1. ScNi4Sb (F-43m): r2SCAN meta-GGA states at the Fermi level 0.56 per eV per atom
2. HfTaNb14 (Cmmm): r2SCAN meta-GGA states at the Fermi level 1.40 per eV per atom